DFT results

Ba2CaLaTe4 in P2/m | r²SCAN | average volume per atom 38 Å3/atom
MgCd2Te3 in Cc | PET-OMat-S (machine-learned potential) | average volume per atom 36 Å3/atom